Computed values

With DFT (r2SCAN), we obtain for an O atom (bonded to 3 In; to 3 In and 1 Ga without the defect; 2.55 Å from the defect) at an O vacancy (charge +2; the missing O was bonded to 2 In and 1 Ga; nearest metals In at 2.0 Å, In at 2.2 Å, Ga at 2.3 Å, In at 3.6 Å and Zn at 3.8 Å) in In-Ga-Zn oxide (amorphous, 10:1:1 metal atomic ratio) (remark: such values missed their lab check; a learned potential made the glass; includes a lasting rearrangement of the glass) an oxygen-17 quadrupolar coupling C_Q of -4.16 MHz and an EFG tensor asymmetry of 0.89.
With LAK on r2SCAN geometries, we obtain for an O atom (bonded to 2 In and 2 Zn at 1.92 to 2.12 Å) in InGaZnO4 (amorphous, low density, 5.53 g/cm³) (no defects, quench #2) (remark: such values missed their lab check; a learned potential made the glass) an oxygen-17 quadrupolar coupling C_Q of -1.40 MHz.
Calculations on an O atom (bonded to 2 In and 2 Ga; 3.09 Å from the defect) at an O vacancy holding two H (charge 0; as two H on metals; the missing O was bonded to 1 In, 1 Ga and 2 Zn; nearest metals Zn at 1.7 Å, Ga at 1.9 Å, Zn at 2.3 Å, In at 2.4 Å and Zn at 3.5 Å) in In-Ga-Zn oxide (amorphous, 1:3:2 metal atomic ratio) with HSE06 on r2SCAN geometries (remark: such values missed their lab check; a learned potential made the glass) yield an oxygen-17 quadrupolar coupling C_Q of 1.52 MHz.
Calculations on an O atom (bonded to 1 In, 1 Ga and 1 Zn; 2.95 Å from the defect) at an O vacancy holding two H (charge +2; as one H on metal and a hydroxyl; the missing O was bonded to 3 In and 1 Zn; nearest metals In at 2.0 Å, Zn at 2.1 Å, In at 2.3 Å, In at 2.7 Å and Ga at 3.1 Å) in In-Ga-Zn oxide (amorphous, 4:2:3 metal atomic ratio) with DFT (r2SCAN) (remark: such values missed their lab check; a learned potential made the glass) yield an oxygen-17 quadrupolar coupling C_Q of 5.30 MHz and an EFG tensor asymmetry of 0.48.
With DFT (r2SCAN), we obtain for an O atom (bonded to 3 In and 1 Zn; 2.63 Å from the defect) at an O vacancy holding two H (charge +2; as one H on metal and a hydroxyl; the missing O was bonded to 1 In and 3 Zn; nearest metals Zn at 2.0 Å, Zn at 2.3 Å, Zn at 2.4 Å, In at 2.4 Å and Zn at 3.2 Å) in amorphous In-Zn oxide (In:Zn = 1:3) (remark: such values missed their lab check; a learned potential made the glass; the sign means little, as η is near 1) an oxygen-17 quadrupolar coupling C_Q of 3.16 MHz and an EFG tensor asymmetry of 0.95.
Calculations on an O atom (bonded to 2 Ga at 1.77 to 1.78 Å) in amorphous In-Ga-Zn oxide (In:Ga:Zn = 2:3:1) (defect-free, quenched sample 1) with r2SCAN with semicore states (remark: such values missed their lab check; a learned potential made the glass) yield an oxygen-17 quadrupolar coupling C_Q of -5.12 MHz.
With LAK on r2SCAN geometries, we obtain for an O atom (bonded to 2 In and 1 Zn; 2.39 Å from the defect) at interstitial H (charge +1; as a hydroxyl; nearest metals Ga at 2.4 Å, In at 2.6 Å, In at 2.7 Å, In at 3.0 Å and Ga at 3.3 Å) in amorphous In-Ga-Zn oxide (In:Ga:Zn = 2:2:1) (remark: such values missed their lab check; a learned potential made the glass; includes a lasting rearrangement of the glass) an oxygen-17 quadrupolar coupling C_Q of 5.63 MHz.
With LAK on r2SCAN geometries, we obtain for an O atom (bonded to 1 In, 1 Ga and 2 Zn; 3.82 Å from the defect) at interstitial H (charge +1; as a hydroxyl; nearest metals In at 2.5 Å, Zn at 2.5 Å, Zn at 2.5 Å, Ga at 2.7 Å and Ga at 3.0 Å) in In-Ga-Zn oxide (amorphous, 3:1:2 metal atomic ratio) (remark: such values missed their lab check; a learned potential made the glass) an oxygen-17 quadrupolar coupling C_Q of 2.79 MHz.
Calculations on an O atom (bonded to 3 Ga at 1.86 to 1.91 Å) (the lower in coupling of 2 such) in amorphous-phase Ga2O3 (no defects, quench #2) with HSE06 on r2SCAN geometries (remark: such values missed their lab check; a learned potential made the glass) yield an oxygen-17 quadrupolar coupling C_Q of 4.22 MHz.
Calculations on an O atom (bonded to 3 In at 2.03 to 2.13 Å) (the 3rd highest in coupling of 3 such) in amorphous-phase In2O3 (no defects, quench #4) with r2SCAN with semicore states (remark: such values missed their lab check; a learned potential made the glass) yield an oxygen-17 quadrupolar coupling C_Q of 3.65 MHz.
With DFT (r2SCAN), we obtain for an O atom (bonded to 1 In, 2 Ga and 1 Zn at 1.89 to 2.29 Å) in In-Ga-Zn oxide (amorphous, 1:2:1 metal atomic ratio) (no defects, quench #3) (remark: such values missed their lab check; a learned potential made the glass; the sign means little, as η is near 1) an oxygen-17 quadrupolar coupling C_Q of 0.67 MHz and an EFG tensor asymmetry of 0.90.